First-principles data

| formula | symmetry | system | functional | result |
|---|---|---|---|---|
| CaLa2Zn | Immm, #71 | - | DFT-PBEsol | density of electronic states g(E) within roughly 0.2 eV on either side of the Fermi level 0.973 states/eV per atom; average Fermi velocity 3.072 10⁵ m/s |
| In4SbTe3 (100) surface | I4/mmm, #139 | 15.3 Å thick | DFT-r2SCAN | WF 4.34 eV |
| Ba2LaTaO6 | R-3, #148 | Mn_Ta, 1 out of 4 | DFT-PBEsol | total magnetization of the cell 2 μB; highest spin moment of any atom 1.846 μB |
| Fe3Rh4Cu | P4/mmm | Mn substituting for Cu, 1 in 4 | N12 | density of electronic states g(E) within roughly 0.4 eV on either side of the Fermi level 1.018 states/eV per atom; spin polarisation near the Fermi level -14.24 %; total magnetization of the cell 54.91 μB; highest spin moment of any atom 3.286 μB |
| Sr2ZnReO6 | I4/m | - | DFT-r2SCAN | ΔEf -2.39 eV atom⁻¹ |
| Mg2STe | P3m1 | - | DFT-r2SCAN | a 4.286 angstrom; unit-cell edge length c 6.975 angstrom; density 3.117 g/cm3; average nearest-neighbour interatomic distance 2.537 angstrom; average distance from S to its 4 nearest neighbors 2.522 angstrom |
| Au5AgZn4 (110) surface | P4/mmm, #123 | 8.6 Å thick | N12 | WF 4.39 eV |
| RuIr4Co3 (110) surface | P4/mmm, #123 | 3.7 Å thick | DFT-r2SCAN | surface energy σ 2.75 J/m^2 |
| Mo3VS4Te4 | Imm2, #44 | Va_S^{0} (next to 2 Mo and 1 V), 24 atoms/cell | mTASK | density of electronic states g(E) within roughly 0.4 eV on either side of the Fermi level 0.168 states/eV per atom |
| Pd6AuSb2 | C2/m | (010) surface, 8.3 Å film | mBEEF | WF 4.85 eV |
| CaFeNiSi2 | I-4m2, #119 | v_Si^{0}, 45 atoms/cell | DFT-HSE06 | density of electronic states g(E) within roughly 0.4 eV on either side of the Fermi level 0.318 states/eV per atom; spin polarisation near the Fermi level 21.55 %; total magnetization of the cell 23.11 μB; highest spin moment of any atom 3.149 μB |
| NbMnCoGa (110) surface | F-43m, #216 | 6.2 Å thick | DFT (LDA) | net spin moment 0.51 μ_B/atom |